| compound | symmetry | system | functional | remark | result |
|---|---|---|---|---|---|
| Hf2Ta2SSe7 | P3m1 | Nb substituting for Ta (next to 3 S and 3 Se), 1 in 6 | r²SCAN+D3(BJ) | - | unit-cell edge length a 3.609 Å; lattice constant c 24.68 Å; average distance from the impurity site to the 6 nearest atoms 2.589 Å; ΔV/V (per-atom volumes) 0.008 % |
| Rh6BaSi4 | #187 | - | PET-OMat-S (machine-learned potential) | - | second-order elastic constant C44 92.25 GPa; ν (Hill average) 0.298 |
| ST12 Ge | - | substitutional Re atom (ReGe) (site 1 of 2), 1-in-48 replacement | PBEsol | doubtful: the moment doesn't fit the electron count, so bands are partly filled on this k-mesh | calculated electronic gap between occupied and empty levels 0.000 eV |
| ZnSr2PAs(100) | #11 | 7.0-Å-thick slab | PET-MAD-S 1.6 (machine-learned potential) | - | surface energy 0.41 J m-2 |
| BiLa14Mg | #123 | neutral Mg antisite on the La site (MgLa) (site 5 of 5), 32-atom host supercell, chemical potentials taken from the elemental phases | PBEsol | - | E_f 0.13 eV |
| Hf12Co3Pt | Fm-3 | - | r2SCAN | - | ΔH_f -0.04 eV/atom |
| TiMnO4 | P2/c | (001) surface, 7.3 Å film | LDA | not the ground state | largest atomic spin magnetic moment 2.803 Bohr magnetons |
| AlP3(0001) | #166 | 9.1-Å-thick slab | HSE12 | doubtful: it includes the strain energy of another functional's geometry | surface energy 0.25 J m-2 |
| Pt3Hf2CdMg | #6 | - | r²SCAN+SOC | doubtful: it includes the strain energy of another functional's geometry | ΔH_f -0.86 eV/atom |
| Sn3Ca4GeN8 | #166 | neutral Ca vacancy (VCa) (site 1 of 2), 32-atom host supercell, chemical potentials taken from the elemental phases | r2SCAN | - | E_f 5.59 eV |
| Zr4C3O | #65 | P-for-O substitution (PO), 1-in-4 replacement | PBEsol | - | density of states N(E) averaged over approximately E_F ± 0.4 eV 0.254 states/eV per atom |
| Au4Ni | #87 | - | r2SCAN | - | volume per atom 16.2 Å³/atom |
| Ni5Mo(100) | #65 | 3.6-Å-thick slab | PET-OMat-S (machine-learned potential) | - | surface energy 2.39 J m-2 |
| Zn2HgCd2S5 | #8 | - | HSE06 | - | calculated largest spacing between adjacent energy levels near the Fermi level 1.966 eV; calculated electronic gap between occupied and empty levels 1.966 eV |
| RuBa2N2 | #139 | neutral interstitial Ru (Ru_i), simulation box of 25 atoms | rev-vdW-DF2 | doubtful: the moment doesn't fit the electron count, so bands are partly filled on this k-mesh | total spin magnetic moment of the cell 2.642 Bohr magnetons; largest atomic spin magnetic moment 0.623 Bohr magnetons |
| MoWS3Se | #8 | 2D form, 5L | optB86b-vdW | doubtful | work function Φ 5.78 eV |